Simulation summary

When the As interstitial in 2H-WSe2 is calculated with DD-RSH-CAM, the nearest-neighbour distance d_NN of As (neighbour: Se), charge +2 is 2.58 Å, the nearest-neighbour distance d_NN of As (neighbour: Se), charge 0 is 2.17 Å and the nearest-neighbour distance d_NN of As (neighbour: Se), charge -1 is 2.18 Å.
We ran DFT (r2SCAN) on an In atom (bonded to 6 O; 3.71 Å from the defect) at an O vacancy holding one H (charge +1; as H on metal; the missing O was bonded to 2 In and 1 Ga; nearest metals Ga at 1.7 Å, In at 2.2 Å, In at 2.3 Å, Zn at 2.7 Å and Zn at 3.5 Å) in non-crystalline In–Ga–Zn oxide with [In]:[Ga]:[Zn] = 4:2:3 (remark: not checked against measurements; a learned potential made the glass; without the cell's charged background, about 0.2 eV higher per unit of positive charge; with the core hole its sign may differ) and found that its ΔE_B(In 1s, initial state) with respect to the pristine-film In average is 0.16 eV and its initial-state In 1s core-level binding energy shift relative to the same atom in the defect-free structure is 0.10 eV.
When one Ne atom on free-standing graphene with a six-atom hole (one ring) (activated complex for permeation) is calculated with RPBE-D3(0) on r2SCAN+rVV10 geometries, the size of the largest atomic moment that opposes the main one (in its PAW sphere) is 0.53 μB and the size of the largest atomic moment (in its PAW sphere) is 0.53 μB.
We ran RPBE-D3//r2SCAN+rVV10 on Co(CO)3(NO) on an amorphous HfO2 film surface with [OH] = 6.7 nm⁻² (molecular adsorption, coverage 0.84 nm⁻²) (remark: not checked against measurements; one small patch, and a learned potential made the glass) and found that its adsorption energy E_ads (negative = exothermic) is -0.59 eV.
We ran r2SCAN+rVV10 on dichlorobis(cyclopentadienyl)hafnium adsorbed on a full inhibitor layer of acetylacetone (enol) (bound by Hacac → C5H7O2* + ½ H2; 2.5 per nm²) on bare Ru(0001) (1.57 nm² cell) (remark: not checked against measurements) and found that its molecular E_ads, negative for exothermic adsorption is -0.96 eV.
When Co at the Ru(0001)/TiN(001) coincidence interface (solute coverage 1 atom per 1.01 nm², 16:11 coincidence cell, 4.3° rotation, TiN strained 3.1% and -0.2%) is calculated with DFT (r2SCAN) (remark: this method missed its lab check; an idealized interface, with no sites tried inside the TiN), the Rice-Wang embrittlement energy per solute atom, signed negative for embrittlers and positive for cohesion enhancers, solute ending up on the TiN fracture surface is 2.84 eV and the segregation-induced change in W_sep per unit area (solute staying on the TiN fracture surface) is 0.45 J m⁻².
When an O atom (bonded to C, and to Mo of the surface) of intact adsorbed RuCpEt(CO)2 on Mo(110) surface with a 1/2 ML (2×1) oxygen overlayer in threefold sites (adsorption density 0.89 nm⁻²) is calculated with r2SCAN on r2SCAN+rVV10 geometries, the Bader effective charge of oxygen in the ground state is -1.17 e, the O Bader charge (core-hole state, incl. hole charge) is -0.77 e and the adsorbate Bader electron gain in the core-hole state (overstates charge transfer) is 0.80.
When the N interstitial paired with the C interstitial in Si (lowest-energy configuration for each charge state) is calculated with hybrid DFT (HSE06), the lowest eigenvalue of the elastic dipole tensor in charge state 0 (positive for lattice expansion) is -0.4 eV, the intermediate principal elastic dipole component, charge 0 (sign convention: positive = expansive) is 6.5 eV and the maximum eigenvalue of the elastic dipole tensor P_ij for q = 0 (positive = expansive) is 24.6 eV.
We ran DFT (r2SCAN) on BaAg5 (space group No. 191) (remark: not checked against measurements) and found that its λ_ep is 0.729, its transport e-ph coupling strength in the a direction, λ_tr,a is 0.911, its λ_tr,c is 0.966 and its logarithmic average phonon frequency ω_log is 7.31 meV.
We ran transition-state theory on r2SCAN+rVV10 on the etch step (*O)3Si(OH) + H2O(g) → (*O)2Si(OH)2 + *OH (H2O breaking the Si-O back bond, with a neighbouring group of the surface as the proton's relay) on amorphous SiO2 with 4.1 OH per nm² (at the Si that starts bonded to O at 1.59, O at 1.62, O at 1.64 and O at 1.65 Å, whose 1.65 Å bond breaks, 1.45 nm² cell) (remark: this method missed its lab check on barriers; a higher saddle may lie on the way; one patch of a glass that a learned potential made; one site of one small amorphous model; the surface is metastable, as it has a lower form) and found that its decadic logarithm of the barrier-crossing frequency per vacant site in s⁻¹ from the gas at 1 Torr and 250 °C is -5.5, its decadic logarithm of the barrier-crossing frequency per vacant site in s⁻¹ from the gas at 1 Torr and 600 °C is -2.7, its log10(k/s⁻¹) for barrier crossing from the adsorbed state at 25 °C is -11.0, its log10(k/s⁻¹) for barrier crossing from the adsorbed state at 250 °C is -1.3 and its log10(k/s⁻¹) for barrier crossing from the adsorbed state at 600 °C is 3.8.
When Si-terminated Mo3Si(110) with one Mo atom 0.6 Å below the surface replaced by As (structural relaxation displaces arsenic from the site) is calculated with BEEF-vdW on rescaled rev-vdW-DF2 geometries (remark: the same calculation in rev-vdW-DF2 missed its lab check on pure metals), the ΔE for host + AsH3(g) → host with As in place of one Mo + 3/2 H2(g) + Mo(s) is -0.05 eV and the energy of segregation from the corresponding site 4.1 Å deep to this site (negative if favorable) is -1.16 eV.
When an H atom (of a hydroxyl; nearest O at 0.969 and 2.36 Å; its O has In at 2.19 Å (which has 5 O), In at 2.48 Å (6 O), In at 2.56 Å (6 O)) at interstitial H (charge +1; as a hydroxyl; nearest metals Zn at 2.3 Å, Zn at 2.5 Å, In at 2.6 Å, Zn at 2.9 Å and In at 2.9 Å) in amorphous indium zinc oxide with an atomic In:Zn ratio of 1:1 is calculated with LAK on r2SCAN geometries (remark: such values missed their lab check, which had only other elements; a learned potential made the glass), the nuclear quadrupole coupling constant C_Q of ²H is 0.295 MHz and the quadrupolar asymmetry parameter η_Q is 0.04.
We ran DFT (r2SCAN) on an In atom (bonded to 5 O; to 6 O without the defect; 3.03 Å from the defect) at an O vacancy holding one H (charge +1; as H on metal; the missing O was bonded to 2 In and 2 Zn; nearest metals Zn at 1.7 Å, Zn at 2.0 Å, In at 2.1 Å, In at 3.0 Å and In at 3.5 Å) in amorphous InGaZnO4 (cooled at 270 K/ps) (remark: not checked against measurements; a learned potential made the glass; without the cell's charged background, about 0.2 eV higher per unit of positive charge; with the core hole its sign may differ) and found that its ΔE_B(In 1s, initial state) with respect to the pristine-film In average is 0.22 eV and its initial-state In 1s core-level binding energy shift relative to the same atom in the defect-free structure is 0.47 eV.
When rock-salt-structured MgO with Mg-site Ca substitution (1 in 16 f.u.) (stress-free, space group Im-3m, pseudocubic axes a ≤ b ≤ c, single domain at 0 K and fixed strain) is calculated with DFT-PBEsol (remark: not checked against measurements; r2SCAN+rVV10 misses the rise in permittivity seen in real (Be,Mg)O films), the dielectric constant along c between fields of ±1 MV/cm is 11.1, the change in c-axis polarization from 0 to 1 MV/cm is 0.89 μC/cm² and the charged energy density for a c-axis field of 1 MV/cm is 0.45 J/cm³.
When an O atom (bonded to 2 In and 1 Ga; 2.37 Å from the defect) at interstitial H (charge -1; as H on metal; nearest metals In at 1.8 Å, Ga at 1.8 Å, In at 3.1 Å, Ga at 3.1 Å and In at 3.4 Å) in non-crystalline In–Ga–Zn oxide with [In]:[Ga]:[Zn] = 3:1:1 is calculated with DFT (r2SCAN) (remark: not checked against measurements; a learned potential made the glass; usually not the lowest form at this charge; without the cell's charged background, about 0.2 eV higher per unit of positive charge; with the core hole its sign may differ), the ΔE_B(O 1s, initial state) with respect to the pristine-film O average is -0.30 eV and the initial-state O 1s core-level binding energy shift relative to the same atom in the defect-free structure is -0.24 eV.
When the gas-phase dissociative electron attachment e⁻ + InH2(NHtBu) → InH2 + NHtBu⁻ is calculated with CCSD(T)//ωB97X-D3(BJ) (remark: not checked against measurements), the thermochemical reaction threshold ΔE(0 K) is 2.31 eV.
When Al at a substitutional site in α-Ta is calculated with DFT-PBEsol (remark: this method missed its lab check), the elastic dipole P, with P_ij = P δ_ij (positive for expansion of the host) is -2.3 eV.
We ran DFT (r2SCAN) on an O atom (bonded to 1 In and 3 Zn; 2.68 Å from the defect) at interstitial H (charge -1; as H on metal; nearest metals Ga at 1.6 Å, Zn at 2.1 Å, Zn at 3.0 Å, In at 3.2 Å and Zn at 3.3 Å) in non-crystalline In–Ga–Zn oxide with [In]:[Ga]:[Zn] = 1:1:2 (remark: such values missed their lab check; a learned potential made the glass; usually not the lowest form at this charge; includes a lasting rearrangement of the glass) and found that its ¹⁷O quadrupolar coupling constant C_Q is 3.72 MHz and its quadrupolar asymmetry parameter η_Q is 0.57.
We ran scalar-relativistic r2SCAN on an isolated pair of neutral He and Co atoms (lowest electronic state found, positive if the Co end is positive) and found that its dipole at 2 Å internuclear separation is -1.40 D, its dipole at 2.2 Å internuclear separation is -1.07 D, its dipole at 2.4 Å internuclear separation is -0.80 D, its dipole at 2.6 Å internuclear separation is -0.58 D and its dipole at 2.8 Å internuclear separation is -0.41 D.
We ran BEEF-vdW on rescaled rev-vdW-DF2 geometries on Br in place of one Rh atom in the top plane of the stepped Rh(211) surface (Br relaxes off the site) (remark: the same calculation in rev-vdW-DF2 missed its lab check on pure metals) and found that its formation energy of substitutional Br on the Rh site relative to HBr(g) − 1/2 H2(g) and Rh(s) is -1.38 eV and its energy of segregation from the corresponding site 4.5 Å deep to this site (negative if favorable) is -4.67 eV.
When gas-phase negative ion formation via e⁻ + CoI(CO)3 → Co(CO)3 + I⁻ is calculated with r2SCAN-D4//ωB97X-D3(BJ) (remark: not checked against measurements; a ground state's spin is unsure), the thermochemical reaction threshold ΔE(0 K) is -0.72 eV.
When the reaction SiHCl3(g) → SiHCl2* + Cl* (dissociative adsorption) at two neighbouring top atoms (bare Si and bare Si) on otherwise H-covered 4H-SiC(0001) (0.98 nm² cell) is calculated with RPBE//r2SCAN+rVV10 (remark: not checked against measurements; its electronic state is in doubt), the ΔE_rxn from the separated reactants to the product is -1.75 eV.
We ran HSE06 on r2SCAN geometries on a Ga atom (bonded to 4 O; 2.66 Å from the defect) at an O vacancy (charge +2; the missing O was bonded to 1 Ga and 3 Zn; nearest metals Zn at 2.3 Å, Zn at 2.4 Å, Ga at 2.7 Å, Zn at 2.7 Å and Zn at 3.2 Å) in amorphous gallium zinc oxide with an atomic Ga:Zn ratio of 1:5 (remark: such values missed their lab check; a learned potential made the glass) and found that its ⁷¹Ga quadrupolar coupling constant C_Q is 23.1 MHz.
When the gas-phase EI fragmentation InCl(OH)2 + e⁻ → [In(OH)2]⁺ + Cl + 2e⁻ is calculated with CCSD(T)//ωB97X-D3(BJ) (remark: not checked against measurements), the thermochemical reaction threshold ΔE(0 K) is 11.49 eV.
We ran PBEsol (partly with r2SCAN force constants) + T-matrix and Boltzmann transport on the H interstitial in Ge (defects of charge -1 at 1 × 10²⁰ cm⁻³, no scattering by free electrons or holes) (remark: the same calculation in r2SCAN missed its lab check on dopants that give free carriers; from a small supercell, whose images affect the defect strongly; the host's gap nearly or wholly closes in this functional; sensitive to a small gap between the defect's levels) and found that its k_L (T = 200 K) is 54.8 W/m·K, its k_L (T = 400 K) is 28.4 W/m·K and its k_L (T = 600 K) is 18.8 W/m·K.
When SiHCl2 adspecies on the Si termination of tetragonal WSi2(112) is calculated with rev-vdW-DF2 (remark: some starts fell apart, so it may be short-lived), the net Bader charge of the adsorbate is -0.18 e, the work function shift on adsorption at 1 adsorbate per 1.24 nm² is 0.25 eV and the top harmonic vibrational frequency of the adsorbed species is 2146 cm⁻¹.
We ran DFT (r2SCAN) on interstitial H in NiSi (space group Pnma) (under 1 bar of H2, if no compound forms) (remark: not checked against measurements) and found that its log₁₀ solubility of H (H/host atomic ratio) at 100 °C is -17.3, its log₁₀ solubility of H (H/host atomic ratio) at 400 °C is -11.2 and its log₁₀ solubility of H (H/host atomic ratio) at 800 °C is -8.3.
We ran r2SCAN+rVV10 on wz-AlN:Mg,Zr with 4.17% Mg and 4.17% Zr as percentages of all cation sites (unstressed, disorder represented by a single Al44Mg2Zr2N48 quasirandom cell) and found that its mean Z* of N normal to the c axis is -2.57 e and its mean transverse (Born) effective charge Z*_T of N for displacement and polarization along c is -2.74 e.
When the reaction N-H* + RuCp2 → N-Ru(C5H5)* + CpH (RuCp2 = bis(cyclopentadienyl)ruthenium) on amorphous Si3N4 with 4.3 NH2 and 4.3 NH per nm² (1.16 nm² cell) is calculated with HSE06-D3(BJ)//r2SCAN+rVV10 (remark: not checked against measurements; its edge-sharing tetrahedra may be unusually reactive; one patch of a glass that a learned potential made; the slab has a lower form), the reaction energy from the separated reactants to the adsorbed products is 1.11 eV, the reaction energy including product desorption, relative to the separated reactants is 1.93 eV and the energy cost of desorbing the volatile by-product is 0.82 eV.
When gaseous PtF2 (10 Pa partial pressure, N2 buffer gas at 100 Pa) is calculated with unimolecular rate theory on ωB97M-V//PBE0-D3(BJ) (remark: this method missed its lab check on main-group rates; spin-orbit coupling is treated only roughly), the log₁₀ k_uni,tot (s⁻¹), upper bound for one-step decomposition at T = 100 °C is -46.1, the log₁₀ k_uni,tot (s⁻¹), upper bound for one-step decomposition at T = 200 °C is -34.1, the log₁₀ k_uni,tot (s⁻¹), upper bound for one-step decomposition at T = 300 °C is -26.3 and the log₁₀ k_uni,tot (s⁻¹), upper bound for one-step decomposition at T = 400 °C is -20.9.
We ran DFT (r2SCAN) on a Ga atom (bonded to 4 O; 3.32 Å from the defect) at interstitial H (charge -1; as H on metal; nearest metals Zn at 1.6 Å, Zn at 1.9 Å, Zn at 2.6 Å, Zn at 2.8 Å and Zn at 2.9 Å) in non-crystalline In–Ga–Zn oxide with [In]:[Ga]:[Zn] = 1:1:4 (remark: not checked against measurements; a learned potential made the glass; usually not the lowest form at this charge; includes a lasting rearrangement of the glass; without the cell's charged background, about 0.2 eV higher per unit of positive charge; with the core hole its sign may differ) and found that its ΔE_B(Ga 1s, initial state) with respect to the pristine-film Ga average is -0.41 eV and its initial-state Ga 1s core-level binding energy shift relative to the same atom in the defect-free structure is -0.09 eV.
When the rearranged, fluorinated (-111) surface of monoclinic ZrO2 with fluorine on it, after exchange of 2.3 oxygen atoms per square nanometer for 2 F each (1.33 nm² supercell) is calculated with RPBE//r2SCAN+rVV10 (remark: a rebuilt layer, which a real surface needn't reach), the ΔE_vac vs. the unmodified surface (referenced to the potential deep in the slab) is -0.29 eV.